Computed values

compound & space group & system & functional & result \\
\hline
mercury(II) cyanamide & #14 & -1.5% equibiaxial strain in (001), other strain components zero & rev-vdW-DF2 & median energy of the optical transitions 5.835 eV; energy relative to the unstrained cell 3.107 meV/atom; mean in-plane stress, positive in tension -1.963 GPa \\
rock salt tin telluride & - & - & r2SCAN meta-GGA & median energy of the optical transitions 1.431 eV \\